DD-PBE0 on HSE06 geometries gives the hydrogen–oxygen complex (H_i–O_i) in monoclinic O2Zr (charge 0, spin 1/2, about C1 symmetry, nucleus: Zr with 8 O at 2.10 to 2.40 Å, 2.21 Å from the atom with the most spin) (remark: this charge is never the stable one; the isotropic part is numerically unsure by about 3 MHz; the isotropic part lacks core polarization) an a_iso(⁹¹Zr) of 8.81 MHz.